Computed values

compound  symmetry  functional  remark  enthalpy of formation [eV/atom]
Hf4Ta4Ga3Si  P2  DFT (r2SCAN)  -  -0.48
Mg3FeO4  Pm-3m  RPA@r2SCAN  -  -2.61
Bi4SnSiO10  Cm  hybrid DFT (HSE06)  -  -1.58
Cd2SePo  I-42d  PET-MAD-S 1.6 (machine-learned potential)  -  -0.56
BaSrAg2Zn2  P-3m1  DFT-PBEsol  -  -0.23
Ca6S5  C2/m  DFT-PBEsol  -  -1.99
Zr6Ga2Al  P-62m  r2SCAN+SOC  doubtful: it includes the strain energy of another functional's geometry  -0.44
AuSn2Sb  R3m  DFT (r2SCAN)  -  0.02